LAK on r2SCAN geometries run on amorphous InGaZnO4 (cooled at 3 K/ps), Zn atom (bonded to 3 O and 1 H; to 4 O without the defect; 1.72 Å from the defect) at an O vacancy holding one H (charge +1; as H on metal; the missing O was bonded to 2 Ga and 1 Zn; nearest metals Ga at 1.7 Å, Zn at 1.8 Å, Ga at 2.1 Å, Zn at 3.6 Å and In at 3.6 Å) (remark: such values missed their lab check; a learned potential made the glass; includes a lasting rearrangement of the glass) finished: quadrupole coupling C_Q of ⁶⁷Zn = 24.0 MHz